First-principles data

Mo(110), with half a layer of O in threefold hollows (2×1), C atom (bonded to H and 2 C; one of 2 alike) of intact adsorbed thiophene, coverage 0.89 per nm²; RPBE ΔSCF on r2SCAN+rVV10 geometries (remark: not checked against measurements); core-level C 1s binding-energy shift (relative to C bonded to H and 2 C in gaseous thiophene, after adding the adsorbate-free surface's work function): -1.01 eV
fluorinated (-111) face of monoclinic-phase HfO2 carrying 18.3 fluorine atoms per square nanometer, C atom (bonded to 3 H and C) of intact adsorbed EtSH, adsorbed at a surface density of 0.76 × 10¹⁴ per cm²; HSE06 ΔSCF on r2SCAN+rVV10 geometries (remark: not checked against measurements; the surface is metastable, as it has a lower form; a bond of the surface opens); C 1s core-level shift (CLS) with respect to carbon bonded to 3 H and one C in the free ethanethiol molecule: 0.16 eV
bare C54-TiSi2(001), C atom (bonded to 3 H and C, and to Ti of the surface) of intact adsorbed C2H6, coverage 0.64 per nm²; PBEsol ΔSCF on r2SCAN+rVV10 geometries (remark: not checked against measurements; the thin slab distorts; the surface is metastable, as it has a lower form); C 1s core-level shift (CLS) referenced to C with 3 H and one C as neighbors in the free C2H6 molecule, with the surface's pre-adsorption work function added: -1.63 eV
(0001)-oriented α-Al2O3 with its surface hydroxylated to 15.3 bridging OH per nm², C atom (bonded to H, O and 2 C; C-O 1.41 Å, C-C 1.52 Å) of intact adsorbed Ti(OiPr)4, adsorbed at a surface density of 0.73 × 10¹⁴ per cm²; HSE06 ΔSCF on r2SCAN+rVV10 geometries (remark: not checked against measurements); core-level C 1s binding-energy shift (relative to C bonded to H, O and 2 C in gaseous Ti(OiPr)4): -0.17 eV
bare TiN(100), C atom (in C2F3O2; bonded to 2 O and C) of reacted CF3COOH (split into C2F3O2 (on Ti) and H (on N)), coverage 0.86 per nm²; RPBE ΔSCF on r2SCAN+rVV10 geometries (remark: not checked against measurements; other products may be lower); C 1s core-level shift (CLS) referenced to C with 2 O and one C as neighbors in the free CF3COOH molecule, with the surface's pre-adsorption work function added: -5.94 eV
bare Ir(111) surface, C atom (bonded to H, 2 C and Ir; one of 6 alike) of intact adsorbed (1,3-cyclohexadiene)(methylcyclopentadienyl)iridium, adsorbed at a surface density of 0.98 × 10¹⁴ per cm²; RPBE ΔSCF on r2SCAN+rVV10 geometries (remark: not checked against measurements; partly dissociated, with a bond stretched by over 18%); core-level C 1s binding-energy shift (relative to C bonded to H, 2 C and Ir in gaseous Ir(MeCp)(chd), 1.44, 1.52 and 2.13 Å from its heavy neighbours, after adding the adsorbate-free surface's work function): 0.43 eV
bare Co(0001), C atom (bonded to 3 H and C) of intact adsorbed acetic acid, coverage 1.19 per nm²; PBEsol ΔSCF on r2SCAN+rVV10 geometries (remark: not checked against measurements; the hole is probably overscreened in this small cell); C 1s core-level shift (CLS) referenced to C with 3 H and one C as neighbors in the free AcOH molecule, with the surface's pre-adsorption work function added: -0.55 eV
α-quartz SiO2(0001) with a geminal silanol density of 9.7 nm⁻², C atom (in C12H31N4W; bonded to 3 H and C; one of 6 alike) of reacted W(NtBu)2(NMe2)2 (turned into C12H31N4W (with H from the slab, on O)), adsorbed at a surface density of 0.70 × 10¹⁴ per cm²; PBEsol ΔSCF on r2SCAN+rVV10 geometries (remark: not checked against measurements; other products may be lower); core-level C 1s binding-energy shift (relative to C bonded to 3 H and C in gaseous W(NtBu)2(NMe2)2): 0.12 eV
Ru(0001)-(2×2) with 0.25 ML of O in hcp sites, C atom (bonded to H, C and N; C-C 1.36 Å, C-N 1.38 Å) of intact adsorbed imidazole, adsorbed at a surface density of 0.99 × 10¹⁴ per cm²; PBEsol ΔSCF on r2SCAN+rVV10 geometries (remark: not checked against measurements); core-level C 1s binding-energy shift (relative to C bonded to H, C and N in gaseous imidazole, 1.37 and 1.37 Å from its heavy neighbours, after adding the adsorbate-free surface's work function): -0.35 eV
Si(110), with one H on each top Si atom, C atom (in C2H5; bonded to 3 H and C) of reacted C2H4 (turned into C2H5 (with H from the slab, on Si)), coverage 0.80 per nm²; r2SCAN ΔSCF on r2SCAN+rVV10 geometries (remark: not checked against measurements; other products may be lower); C 1s binding energy minus that of C bonded to 2 H and C in gaseous C2H4: -1.40 eV; initial-state contribution to the C 1s core-level shift relative to C bonded to 2 H and C in gas-phase C2H4: 0.12 eV; final-state contribution to the C 1s core-level shift relative to C bonded to 2 H and C in gas-phase C2H4: -1.52 eV
bare Cu(100), C atom (in C2H6N; bonded to 3 H and N; one of 2 alike) of the adsorbed product of the step SiMe3(NMe2) → SiMe3* + NMe2*, coverage 0.99 per nm²; RPBE ΔSCF on r2SCAN+rVV10 geometries (remark: not checked against measurements; the product may have lower forms); C 1s BE shift from C attached to 3 H and one N in TMSDMA vapor, after addition of the adsorbate-free substrate's work function: -1.71 eV
clean InP(110) surface, C atom (in C2H6Ga; bonded to 3 H and Ga; one of 2 alike) of reacted GaMe3 (split into C2H6Ga (on P) and CH3 (on In)), adsorbed at a surface density of 0.68 × 10¹⁴ per cm²; PBEsol ΔSCF on r2SCAN+rVV10 geometries (remark: not checked against measurements; other products may be lower); C 1s XPS chemical shift vs. gas-phase Ga(CH3)3 (C bonded to 3 H and Ga): -0.81 eV
clean β-Si3N4(0001) surface, C atom (bonded to 3 H, and to Si of the surface) of intact adsorbed InMe3, adsorbed at a surface density of 0.67 × 10¹⁴ per cm²; PBEsol ΔSCF on r2SCAN+rVV10 geometries (remark: not checked against measurements; the surface is metastable, as it has a lower form; partly dissociated, with a bond stretched by over 18%; at best metastable, as a reacted form is lower); ΔE_B(C 1s) relative to gas-phase TMIn (C bound to 3 H and In): 0.27 eV
bare Rh(111) surface, C atom (bonded to H and 2 C, and to Rh of the surface; one of 2 alike) of intact adsorbed MgCp2, adsorbed at a surface density of 1.01 × 10¹⁴ per cm²; PBEsol ΔSCF on r2SCAN+rVV10 geometries (remark: not checked against measurements; partly dissociated, with a bond stretched by over 18%; at best metastable, as a reacted form is lower); core-level C 1s binding-energy shift (relative to C bonded to H, 2 C and Mg in gaseous MgCp2, after adding the adsorbate-free surface's work function): -0.74 eV
bare AlN(10-10), C atom (bonded to H and 2 C) of intact adsorbed acetylacetone (enol), coverage 1.08 per nm²; HSE06 ΔSCF on r2SCAN+rVV10 geometries (remark: not checked against measurements; at best metastable, as a reacted form is lower); ΔE_B(C 1s) relative to gas-phase acacH (C bonded to H and 2 C): -1.24 eV
bare RuAl(110), C atom (bonded to 2 C and N) of intact adsorbed aniline, coverage 1.00 per nm²; PBEsol ΔSCF on r2SCAN+rVV10 geometries (remark: not checked against measurements); core-level C 1s binding-energy shift (relative to C bonded to N and 2 C in gaseous aniline, after adding the adsorbate-free surface's work function): -1.21 eV